First-principles data

[DFT-r2SCAN] S at 12.3 atoms per nm² sandwiched between hcp Ru(0001) leads, listed from the bottom up, close-packed rows parallel (remark: an idealized interface): net Bader charge per area of the S = -5.5 e/nm²
[DFT-r2SCAN] metal-to-metal interface of bcc W(110) with an interfacial S dose of 12.3 × 10¹⁴ at/cm², listed from the bottom up, close-packed rows parallel (remark: an idealized interface): net Bader charge per area of the S = -10.2 e/nm²